compound & case & functional & remark & height of the +1/0 charge-state transition level above the valence band maximum of monoclinic HfO2 [eV] & height of the 0/-1 charge-state transition level above the valence band maximum of monoclinic HfO2 [eV] \\
\hline
V_O + F near the interface of m-HfO2(001) on amorphous SiO2 & 6.2 Å into the amorphous SiO2 from interface 1 & HSE06 hybrid DFT & one site in one model; a metastable level; this method missed its lab check & 4.60 & 4.28 \\